1. BeZn3S4 (space group P-4m2): GGA-PBEsol wavenumber of the lowest-lying optical phonon at the Brillouin zone centre (negative if imaginary) 80.58 cm⁻¹, mean clamped-ion dielectric constant 5.918, long-wavelength refractive index n_∞ averaged over polarisation directions 2.433, double refraction (n_e − n_o) 0.015
2. LaRhAs (space group I41md), -0.75% biaxial strain in the (001) plane: GGA-PBEsol wavenumber of the lowest-lying optical phonon at the Brillouin zone centre (negative if imaginary) 67.38 cm⁻¹
3. SnSc₄Te₇ (space group P-3m1): DFT-LDA ΔE_f -1.02 eV atom⁻¹
4. AuGeTe₄ (space group C2/m): GGA-PBEsol ΔE_f -0.06 eV atom⁻¹